Computed values

Within transition-state theory on ωB97M-V//PBE0-D3(BJ), the gas-phase reaction ZnBr2 + H2S → ZnBr(SH) + HBr (remark: not checked against measurements; the saddle lies below the separated products; the barrier from the reactants' complex may be much higher) is found to have a log10(k_obs/s⁻¹) under pseudo-first-order conditions, 100 Pa co-reactant, 200 °C of -1.5, a log10(k_obs/s⁻¹) under pseudo-first-order conditions, 100 Pa co-reactant, 300 °C of -0.6 and a log10(k_obs/s⁻¹) under pseudo-first-order conditions, 100 Pa co-reactant, 400 °C of 0.1. an isolated pair of neutral Ne and Hg atoms (lowest electronic state found, the interaction energy over the bare nuclei's repulsion) was studied in scalar-relativistic r2SCAN (remark: not checked against measurements), where its Coulomb screening function at an internuclear distance of 2 Å equals 0.000324, its Coulomb screening function at an internuclear distance of 2.2 Å equals 0.000170, its Coulomb screening function at an internuclear distance of 2.4 Å equals 8.79e-05, its Coulomb screening function at an internuclear distance of 2.6 Å equals 4.33e-05, its Coulomb screening function at an internuclear distance of 2.8 Å equals 1.93e-05 and its Coulomb screening function at an internuclear distance of 3 Å equals 6.88e-06. methanol adsorbed on clean MgO(100) (molecular adsorption, coverage 0.71 nm⁻²) was studied in RPBE-D3//r2SCAN+rVV10, where its adsorption energy, defined as E(adsorbate/surface) − E(surface) − E(free adsorbate) equals -0.65 eV. Within r2SCAN+rVV10, the band of the Si-O stretch of OH bonded to Hf and Si (mixed with the motion of the slab's own bonds; one mode per cell) at the reacting site before the step O-HfCl3* + H2O → O-HfCl2(OH)* + HCl (earlier: HfCl4 binds at O-H and loses Cl as HCl) on (101) surface of α-cristobalite SiO2 with 4.9 Q³ silanols/nm² (in-plane cell area of 1.6 nm²) (remark: not checked against measurements; less sure, as it couples to atoms that were held) is found to have a per-cell infrared absorption intensity for light polarized normal to the surface of 36 km/mol.